At the SevenNet-l3i5 (machine-learned potential) level, InAlSe2 (C2/c) (remark: doubtful: it relaxed to a cell whose proportions differ from the given one's by over 8%) shows a frequency of the lowest Γ-point optical mode (negative values denote imaginary frequencies) of 33.74 1/cm. According to PET-OMat-S (machine-learned potential), IrRuZnGa (F-43m) has a frequency of the lowest Γ-point optical mode (negative values denote imaginary frequencies) of 113.5 1/cm. According to HSE06, Hf3Ru4Al (R-3m) has a frequency of the lowest Γ-point optical mode (negative values denote imaginary frequencies) of 115.0 1/cm. According to PET-OMAD-S (machine-learned potential), Cu2HfP2 (P-3m1) has a frequency of the lowest Γ-point optical mode (negative values denote imaginary frequencies) of 103.6 1/cm. At the r2SCAN level, CsGeBiI6 (P312) shows a frequency of the lowest Γ-point optical mode (negative values denote imaginary frequencies) of 18.38 1/cm, a mean clamped-ion dielectric constant of 4.251 and a static refractive index n(0) averaged over directions of 2.062. According to PET-OMat-S (machine-learned potential), Co2CuIn2 (I4/mmm) has a frequency of the lowest Γ-point optical mode (negative values denote imaginary frequencies) of 83.17 1/cm. At the PBEsol level, Au4CoGa (Cmmm) shows a frequency of the lowest Γ-point optical mode (negative values denote imaginary frequencies) of 65.36 1/cm. At the PBEsol level, GaBPAs (R3m) ((0001) in-plane biaxial strain of -1.2%) shows a frequency of the lowest Γ-point optical mode (negative values denote imaginary frequencies) of 96.90 1/cm. At the EAM (force field) level, Co3CuAl2 (P3m1) (remark: doubtful: it relaxed to a cell whose proportions differ from the given one's by over 8%) shows a frequency of the lowest Γ-point optical mode (negative values denote imaginary frequencies) of 44.65 1/cm. At the AM05 level, wurtzite CdO (P63mc) (+2% uniaxial strain along [11-20]) shows a frequency of the lowest Γ-point optical mode (negative values denote imaginary frequencies) of 67.08 1/cm. At the SevenNet-l3i5 (machine-learned potential) level, BaCaSn2O6 (R32) shows a frequency of the lowest Γ-point optical mode (negative values denote imaginary frequencies) of -116.9 1/cm. According to SevenNet-l3i5 (machine-learned potential), Cs2YScO4 (P-3m1) has a frequency of the lowest Γ-point optical mode (negative values denote imaginary frequencies) of -97.26 1/cm. At the PET-MAD-S 1.6+D3(BJ) (machine-learned potential) level, LiGaSe2 (lithium gallium diselenide) (I-42d) shows a frequency of the lowest Γ-point optical mode (negative values denote imaginary frequencies) of 72.54 1/cm. At the SevenNet-l3i5 (machine-learned potential) level, RhCo4Ga5 (P4/mmm) shows a frequency of the lowest Γ-point optical mode (negative values denote imaginary frequencies) of 56.67 1/cm. In experiments on unstrained NaF (Fm-3m), the electronic permittivity is 1.7 (from n squared). In experiments on unstrained NaF (villiaumite, cubic, Fm-3m), the refractive index is 1.328 (at 589 nm, approximate value). At the PBEsol level, rock salt sodium fluoride (Fm-3m) ((001) in-plane biaxial strain of +0.8%) shows a frequency of the lowest Γ-point optical mode (negative values denote imaginary frequencies) of 229.1 1/cm, a mean clamped-ion dielectric constant of 1.880, a static refractive index n(0) averaged over directions of 1.371 and a birefringence Δn (n_e − n_o) of -0.002. At the MACE-MPA-0 (machine-learned potential) level, InAl3BAs5 (R3m) shows a frequency of the lowest Γ-point optical mode (negative values denote imaginary frequencies) of 37.19 1/cm. According to HSE06, LuIrAl (P-62m) has a frequency of the lowest Γ-point optical mode (negative values denote imaginary frequencies) of 73.71 1/cm. At the PBEsol level, Ti5Li3 (P4/mmm) shows a frequency of the lowest Γ-point optical mode (negative values denote imaginary frequencies) of 30.06 1/cm. At the PET-OMat-S (machine-learned potential) level, Sr4AgAu2Bi (R-3m) shows a frequency of the lowest Γ-point optical mode (negative values denote imaginary frequencies) of 36.47 1/cm. At the CHGNet 0.3.0+D3(BJ) (machine-learned potential) level, a sheet of Tl2O (dithallium oxide) shows a frequency of the lowest Γ-point optical mode (negative values denote imaginary frequencies) of 36.38 1/cm. At the SevenNet-0 (machine-learned potential) level, LaAsS4 (I41/a) shows a frequency of the lowest Γ-point optical mode (negative values denote imaginary frequencies) of 57.14 1/cm. At the PET-OMat-S (machine-learned potential) level, AuAgCu2In2 (P3m1) shows a frequency of the lowest Γ-point optical mode (negative values denote imaginary frequencies) of 36.32 1/cm. According to SevenNet-0 (machine-learned potential), La3Pd4Cu4 (Immm) has a frequency of the lowest Γ-point optical mode (negative values denote imaginary frequencies) of 22.43 1/cm. At the HSE06+D3(BJ) level, C23H11F5O2S2 (P-1) (pressurized to 1 GPa) shows a frequency of the lowest Γ-point optical mode (negative values denote imaginary frequencies) of 37.16 1/cm. At the PET-OMat-S (machine-learned potential) level, ZrCuGe (I4/mmm) shows a frequency of the lowest Γ-point optical mode (negative values denote imaginary frequencies) of 100.1 1/cm. At the GFN1-xTB (tight binding) level, Pt8Cu (I4/mmm) shows a frequency of the lowest Γ-point optical mode (negative values denote imaginary frequencies) of 68.24 1/cm. According to r2SCAN, Ga2BN3 (Imm2) (pressurized to 10 GPa) has a frequency of the lowest Γ-point optical mode (negative values denote imaginary frequencies) of 177.6 1/cm. At the HSE06 level, Zr2Ir3CuSi4 (P-4m2) shows a frequency of the lowest Γ-point optical mode (negative values denote imaginary frequencies) of 71.74 1/cm. According to SevenNet-0 (machine-learned potential), Cu2SiSe4 (I-42m) has a frequency of the lowest Γ-point optical mode (negative values denote imaginary frequencies) of 46.04 1/cm. At the PBEsol level, Ta5W4Ni (P4/mmm) shows a frequency of the lowest Γ-point optical mode (negative values denote imaginary frequencies) of 40.71 1/cm. At the MACE-MPA-0 (machine-learned potential) level, ZnLuAlSeTe3 (P1) shows a frequency of the lowest Γ-point optical mode (negative values denote imaginary frequencies) of 45.19 1/cm. At the MACE-MPA-0 (machine-learned potential) level, TiCuNi3Al (Amm2) shows a frequency of the lowest Γ-point optical mode (negative values denote imaginary frequencies) of 26.39 1/cm.